Computed values

HF2⁻ attack on a Ga(OH)2(H2O)-NHGa(OH)2(H2O) cluster representing GaN with Ga–N bond rupture in aqueous medium, 3 extra explicit H2O, [etchant] = 1 M, incoming ligand coordinates to the metal first
functional: ωB97M-V/SMD//B3LYP-D4
remark: this method missed its lab check; includes the metal's uptake of water; the metal may hold too few waters; forms with a further bridge, which can be much lower, were left out
electronic energy of the product complex relative to the separated reactants: -131.8 kJ/mol

aqueous cleavage of the Si-Ge bond of Si(OH)2-Ge on an edge of a ten-atom cage cut from silicon and capped with H, as on a (100) face, with Si elsewhere (a cluster model of SiGe) by water, extra explicit H2O: 3, medium: pure water, mechanism: associative
functional: ωB97M-V/SMD//B3LYP-D4
remark: this method missed its lab check
electronic energy of the product complex relative to the separated reactants: -105.3 kJ/mol

water attack on cluster-modeled InP (In(OH)2(H2O)-PH2) with In-P bond rupture in aqueous solution, 1 extra explicit H2O, pure water, hydrolysis
functional: ωB97M-V/SMD//B3LYP-D4
remark: this method missed its lab check; includes the metal's uptake of water; the metal may hold too few waters
electronic energy of the product complex relative to the separated reactants: 3.1 kJ/mol

aqueous reaction of H3PO4 with SiF3–N(SiH3)2 (a molecular model of silicon nitride) to cleave the Si–N linkage, no added explicit water, 1 mol L⁻¹ etchant, associative reaction path
functional: ωB97M-V/SMD//B3LYP-D4
remark: this method missed its lab check
electronic energy of the product complex relative to the separated reactants: -52.7 kJ/mol

aqueous-phase reaction of H2O with Si(OH)3-Si(SiH3)3 (Si cluster model) that breaks the Si-Si bond, extra explicit H2O: 3, medium: pure water, mechanism: associative
functional: ωB97M-V/SMD//B3LYP-D4
remark: this method missed its lab check
electronic energy of the product complex relative to the separated reactants: -127.0 kJ/mol

the aqueous cleavage of the Hf-O bond of Hf(OH)3-OHf(OH)3 (a cluster model of HfO2) by H3PO4, 4 further explicit waters, etchant at 1 mol/L, a path on which the metal first binds the new group
functional: ωB97M-V/SMD//B3LYP-D4
remark: this method missed its lab check; includes the metal's uptake of water; the metal may hold too few waters; forms with a further bridge, which can be much lower, were left out
electronic energy of the product complex relative to the separated reactants: -224.7 kJ/mol

HF2⁻ attack on a Sn(OH)3-OSn(OH)3 cluster representing SnO2 with Sn–O bond rupture in aqueous medium, 2 extra explicit H2O, [etchant] = 1 M, incoming ligand coordinates to the metal first
functional: ωB97M-V/SMD//B3LYP-D4
remark: this method missed its lab check; includes the metal's uptake of water; the metal may hold too few waters; forms with a further bridge, which can be much lower, were left out
electronic energy of the product complex relative to the separated reactants: -182.9 kJ/mol

the aqueous cleavage of the Si-O bond of Si(OH)3-OH by H3PO4, 1 further explicit water, etchant at 1 mol/L, associative path
functional: ωB97M-V/SMD//B3LYP-D4
remark: this method missed its lab check
electronic energy of the product complex relative to the separated reactants: -56.6 kJ/mol